First-principles data

Crystal  Symmetry  System  Theory  Volume [A^3/atom]
Sn2Pb2SSe3  Pm  at 2 GPa  rev-vdW-DF2  26.1
Fe₂BSb  P2₁  -  RPBE  14.6